First-principles data

Within r2SCAN meta-GGA, CdHg3Zn4S8 (space group P3m1) is found to have a mean electron effective mass of 0.12 m_e.
Pd₅Ni (space group #189) was studied in MACE-MPA-0 (machine-learned potential), where its bulk modulus equals 150 GPa.
rock-salt SnTe (uniaxially strained by +1% along [111]) was studied in DFT (PBEsol), where its reflectance at 589 nm equals 72.82 %, its refractive index at 589 nm equals 3.191, its extinction coefficient at 589 nm equals 5.421, its refractive index at 193 nm equals 1.476 and its extinction coefficient at 193 nm equals 2.111. Experiment gives unstrained SnTe (rock salt, Fm-3m) a refractive index of 6.5 (300 K).
Sc₃Ti₅N₈ (space group #166) was studied in r2SCAN meta-GGA, where its lattice constant a equals 6.116 Å, its lattice constant c equals 15.04 Å, its density equals 4.973 g/cm³ and its mean distance to the nearest neighbour equals 2.145 Å.
InAlPAs (space group #25) (under 6 GPa pressure) was studied in DFT (PBEsol), where its lowest optical phonon at the zone centre (negative if imaginary) equals 62.17 cm⁻¹, its mean electronic relative permittivity equals 10.08 and its long-wavelength refractive index (mean over directions) equals 3.174.
Hf₂Sn₃Se₁₀ (space group #12) (+1.5% isotropic strain within the (001) plane) was studied in HSE06+D3(BJ), where its calculated smallest direct gap equals 0.832 eV.
A two-dimensional (2D) nanosheet of YTeCl (fixed BiTeCl cell) was studied in GLLB-SC, where its calculated smallest direct gap equals 4.077 eV.
Within DFT (PBEsol), CdSc₂CSn (space group #123) (remark: doubtful) is found to have a mean distance from the Cd site to its 2 nearest neighbours of 2.227 Å.
ScO₂ (space group #12) was studied in HSE12 (remark: doubtful), where its hole mass (harmonic mean over directions) equals 2.367 m_e.
WMo₂S₂Se₂Te₂ (space group #156) (ordered P3m1 structure with 8% unlike-atom pairs) was studied in sX-LDA, where its calculated band gap equals 0.0 eV.
RbAuF6 (space group R-3) (+1% biaxial strain in the (0001) plane, other dimensions held) was studied in HSE06 hybrid DFT (remark: doubtful: two programs disagree under PBEsol), where its mean distance to the nearest neighbour equals 2.051 Å.
HfVO₄ (space group #12) (+2.4% isotropic strain within the (001) plane) was studied in MS2, where its net magnetic moment equals 0.2 μB/atom.